First-principles data

Q: What does ωB97M-V//ωB97X-D3(BJ) give for gaseous ReOBr⁺ (cation of: bromooxorhenium)?
A: The spin degeneracy of the electronic ground state is 4.

Q: What does r²SCAN give for wurtzite-phase AlN ((0001)-oriented film, 0% biaxial strain) (remark: not checked against measurements)?
A: The static k value perpendicular to the c-axis at fixed strain is 7.76 and the static dielectric tensor component ε33 at fixed strain is 9.17.

Task: estimate the r2SCAN+rVV10 result for BCl3 adsorbed on bare GaN(10-10) (coverage 1.01 per nm², intact) (remark: at best metastable, as a reacted form is lower in r2SCAN+rVV10).
Answer: slab deformation energy 0.02 eV, E_def(adsorbate) 0.03 eV, interaction energy between the deformed adsorbate and the deformed surface -0.70 eV, nonlocal dispersion contribution to the adsorption energy -0.34 eV, ΔZPE_ads 0.01 eV and top harmonic vibrational wavenumber of the adsorbate 970 cm-1

Task: estimate the harmonic transition-state theory on r2SCAN+rVV10//rev-vdW-DF2 result for the reaction Ti(CH3)CpCl2* + H* → TiCpCl2* + CH4* on Al-terminated γ-TiAl(110) (remark: the same calculation in rev-vdW-DF2 missed its lab check on barriers; the energy of spin polarization is rev-vdW-DF2's; the barrier may be far too high, as the path may not begin at the reactant's lowest pose; the slab's lower magnetic state isn't used).
Answer: log10 of the backward rate constant in site⁻¹ s⁻¹ at 300 °C and unit coverages -8.8

Q: What does rev-vdW-DF2 give for CH3CCH* on Mo(111)?
A: The ΔE_ZPE upon adsorption is -0.01 eV, the net Bader charge of the adsorbate is -1.37 e, the work function shift on adsorption at 1 adsorbate per 1.2 nm² is -0.33 eV and the top harmonic vibrational frequency of the adsorbed species is 2964 cm-1.

Q: What does HSE06 give for wurtzite ZnO with uncompensated vacancies on 6.25% of the O sites (stress-free, Zn48O45 cell, single domain) (remark: not checked against measurements)?
A: The elastic tensor component C11 is 194 GPa, the elastic tensor component C12 is 102 GPa, the elastic tensor component C13 is 86 GPa, the elastic tensor component C33 is 195 GPa and the elastic tensor component C44 is 43 GPa.

Task: estimate the scalar-relativistic r2SCAN result for a pair of neutral He and Hg atoms in vacuum (lowest electronic state found, head-on collision, vs. center-of-mass energy) (remark: not checked against measurements).
Answer: minimum interatomic separation R_min in a collision at 1 eV 1.966 Å, minimum interatomic separation R_min in a collision at 3 eV 1.606 Å, minimum interatomic separation R_min in a collision at 10 eV 1.246 Å, minimum interatomic separation R_min in a collision at 30 eV 0.962 Å, minimum interatomic separation R_min in a collision at 100 eV 0.690 Å and minimum interatomic separation R_min in a collision at 300 eV 0.4865 Å

Task: estimate the ωB97M-V//ωB97X-D3(BJ) result for gaseous InMe2(OAc) (name: (acetato)dimethylindium).
Answer: In 5p contribution to the orbital occupied by the extra electron in the rearranged anion 42 %, In 5s contribution to the orbital occupied by the extra electron in the rearranged anion 25 %, C 2p contribution to the orbital occupied by the extra electron in the rearranged anion 14 %, H 1s contribution to the orbital occupied by the extra electron in the rearranged anion 4 %, contribution from outside the free atoms' occupied shells to the added electron's orbital in the rearranged anion 8 % and ⟨r²⟩^(1/2) of the extra electron's orbital in the rearranged anion 2.2 Å

Q: What does r2SCAN+rVV10 give for the etch step (*Ge)(*Si)(*SiCl)SiCl + HCl(g) → (*Ge)(*SiCl)SiCl2 + *SiH (HCl breaking the Si-Si back bond; Ge in place of one of the site's Si neighbours) on (2×1)-reconstructed Si(100) surface with each dimer atom capped by a single Cl (1.18 nm² surface cell) (remark: this method missed its lab check on barriers; a higher saddle may lie on the way)?
A: The activation energy Ea with respect to the adsorbed reactant state is 1.68 eV, the transition-state energy relative to the separated reactants is 1.51 eV, the reverse barrier height is 1.42 eV and the overall Ea (max. rise from any state to a later state) is 1.68 eV.

Q: What does RPBE ΔSCF on r2SCAN+rVV10 geometries give for a Hf atom (bonded to 4 Br, and to O and 2 Ru of the surface) of intact adsorbed HfBr4 on O-precovered Ru(0001) (0.25 ML, hcp sites, 2×2) (adsorption density 0.99 nm⁻²) (remark: its lab check passed, but had no case like this; partly dissociated, with a bond stretched by over 18%; its calibration, in a metal, may not carry over; a bond of the surface opens; less sure for a transition metal in a compound)?
A: The Hf 4f7/2 core-electron binding energy (CEBE) from EF on a scale anchored to one measured line is 15.61 eV.

Task: estimate the r2SCAN with HSE06 band edges result for interstitial Zn in ScAl7N8 (Cm) (an ordered alloy) (remark: a charge may not be stable; a lower state may be missing).
Answer: minimum stable charge state -2 e

Q: What does B2GP-PLYP-D3(BJ)//ωB97X-D3(BJ) give for the gas-phase EI fragmentation pathway OsO3F2 + e⁻ → OsO2F2 + O⁺ + 2e⁻ (remark: not checked against measurements)?
A: The thermochemical threshold at 0 K is 17.62 eV.

Task: estimate the HSE06 result for polar orthorhombic (Pca21) HfO2 with Cr on 18.8% of the cation sites and compensating vacancies on 4.69% of the O sites (stress-free, one quasi-random Hf26Cr6O61 cell) (remark: not checked against measurements; uncertain, as one strain is very soft).
Answer: Hill bulk modulus, BH 141 GPa and G_VRH 72 GPa

Q: What does PBEsol give for diffusion of the interstitial C along the (112)[1-10] symmetric tilt grain boundary in C11b WSi2 (remark: not checked against measurements)?
A: The E_segr vs the same defect in bulk WSi2 (<0 = bound) is -2.30 eV.

Task: estimate the PBE0-D3(BJ)/SMD//B3LYP-D4 result for the wet-etch step in which HF in water breaks the Ge-O bond of the GeO2 cluster model Ge(OH)F2-OGe(OH)3 (3 added explicit waters, c(etchant) = 1 mol/L, along the associative path) (remark: this method missed its lab check; in ωB97M-V/SMD it lies below a neighboring minimum, so is no barrier from that side).
Answer: ΔG at 25 °C from the separated reactants to the first transition state (Ge–F bond formation with hydrogen transfer) 17.3 kJ mol⁻¹, Gibbs free energy of TS3 (H transfer) relative to the separated reactants at 25 °C -5.5 kJ mol⁻¹ and free energy of the H-transfer transition state TS4 relative to the isolated reactants at 25 °C -1.3 kJ mol⁻¹

Q: What does r2SCAN+rVV10 give for a C atom (in C4F5; bonded to 2 C, and to Co of the surface) of reacted hexafluorobutadiene (split into C4F5 (on Co and Si) and F (on Si)) on clean CoSi2(111) surface with Si–Co–Si trilayer termination (adsorption density 0.91 nm⁻²) (remark: other products may be lower)?
A: The lower end of the C–C bond-length range is 1.34 Å, the max. C-C bond distance is 1.49 Å, the adsorbate–substrate bond distance d(C–Co) is 2.00 Å and the z − z(top heavy atom of the adsorbate-free surface) is 1.5 Å.

Task: estimate the LAK ΔSCF on r2SCAN geometries result for the O atom (of those within 4 Å) whose 1s level changes most at an O vacancy holding one H (charge -1; with two electrons trapped on metals) in amorphous In-Ga-Zn oxide (In:Ga:Zn = 5:1:6) (remark: not checked against measurements; a learned potential made the glass; most sites may ionize in a larger cell; some sites aren't minima in HSE06; some sites include a lasting rearrangement of the glass; most sites are probably less stable than at charge +1).
Answer: 1σ spread of the O 1s core-level binding-energy shift over 12 sites 0.48 eV

Q: What does RPBE ΔSCF on r2SCAN+rVV10 geometries give for a B atom (bonded to 4 H and B, and to Ru of the surface) of intact adsorbed B2H6 on RuAl(110) (clean surface) (adsorption density 1.00 nm⁻²) (remark: not checked against measurements; at best metastable, as a reacted form is lower)?
A: The B 1s binding energy shift with respect to B bound to 4 H and another B in gaseous B2H6 (adsorbate-free surface's work function added) is -2.36 eV.

Task: estimate the ωB97M-V//ωB97X-D3(BJ) result for gaseous TaCl(NH2)⁻ (triplet, anion of: amidochlorotantalum) (remark: the singlet is spin-contaminated, so the true gap is probably about twice this; a ground state's spin is unsure).
Answer: S–T gap E_singlet − E_triplet (without ZPVE) 0.32 eV

Q: What does LAK give for B6Os8Y3 (Fmmm, #69) (r2SCAN-relaxed structure, a < b < c)?
A: The average carrier speed at the Fermi level is 3.04 ×10⁵ m/s.

Q: What does scalar-relativistic r2SCAN give for a pair of neutral Al and Pt atoms in vacuum (for the lowest state found, signed by the polarity of the platinum end)?
A: The electric dipole moment at an internuclear distance of 0.6 Å is 0.80 D, the electric dipole moment at an internuclear distance of 0.7 Å is 0.89 D, the electric dipole moment at an internuclear distance of 0.8 Å is 1.76 D, the electric dipole moment at an internuclear distance of 0.9 Å is 2.47 D, the electric dipole moment at an internuclear distance of 1 Å is 3.14 D and the electric dipole moment at an internuclear distance of 1.1 Å is -0.08 D.

Task: estimate the HISS result for O vacancy with added N near the amorphous Al2O3/amorphous InGaZnO4 interface (depth in a-InGaZnO4 = 2.5 Å, relative to interface 2) (remark: one site in one model; a metastable level in HSE06; the glass itself may hold the carrier; includes a wider rearrangement of the stack; the same calculation in HSE06 missed its lab check).
Answer: (+2/+1) charge transition level above the a-InGaZnO4 VBM 2.70 eV and (+1/0) charge transition level above the a-InGaZnO4 VBM 3.35 eV

Task: estimate the HSE06 on r2SCAN geometries result for a Ga atom (bonded to 5 O; 3.53 Å from the defect) at an O vacancy holding two H (charge 0; as two H on metals; the missing O was bonded to 3 Zn; nearest metals Zn at 1.6 Å, Zn at 2.1 Å, Zn at 2.3 Å, Zn at 3.1 Å and In at 3.7 Å) in melt-quenched amorphous InGaZnO4 (quench rate 270 K/ps) (remark: such values missed their lab check; a learned potential made the glass).
Answer: C_Q (e²qQ/h) of ⁷¹Ga 13.6 MHz

Task: estimate the RPBE-D3//r2SCAN+rVV10 result for AlMe2Cl adsorbed on fluorinated anatase TiO2(001), with 4.7 terminal F per nm² (molecularly adsorbed at 0.78 per nm²) (remark: not checked against measurements; the real surface's reconstruction is left out).
Answer: E_ads (vs. ½ [AlMe2Cl]2) -0.58 eV